{"formula": "O vacancy close to the o-HfO2(100)/a-SiO2 heterointerface", "case": "site 3.0 Å deep in the orthorhombic HfO2 layer from interface 2, bound to 4 Hf atoms", "xc": "HISS", "remark": "one site in one model; shallow levels aren't counted; the defect moves or rebonds away from this site; a nearby site is lower; a lower state of another sort isn't counted", "stable charge with the Fermi level at the VBM of orthorhombic HfO2 [e]": 2, "stable charge with the Fermi level at the CBM of orthorhombic HfO2 [e]": -2}